2H-MoSe2 (P63/mmc) with S on 6.25% of the Se sites (2.0×10²¹ cm⁻³), bulk layered crystal, periodic array of neutral dopants, at the undoped r2SCAN+rVV10 lattice, site symmetry 3m; r2SCAN+rVV10 (remark: not checked against measurements); mean nearest-neighbor distance of S: 2.412 Å; displacement of S from the lattice site: 0.15 Å; mean nearest-neighbor distance of the replaced atom in the undoped host: 2.530 Å